Simulation summary

## a-GeS2, reaction Ge-S + H2 → Ge-H + H-S of one molecule with one Ge-S bond, at one 2.22 Å bond picked as typical, with the attacked Ge bonded to 4 S, and the leaving S to 2 Ge at an angle of 106° to the bond, with the molecule beside it, before it reacts
r2SCAN+rVV10 results
remark: a learned potential made the glass
leaving-group distance d(Ge–S_lg) at the attacked Ge: 2.22 angstrom
distance between the attacked Ge and the attacking H of the molecule: 3.78 angstrom
distance of the transferred hydrogen from the incoming molecule's attacking hydrogen: 0.75 angstrom
separation between the departing sulfur and the hydrogen being transferred: 3.50 angstrom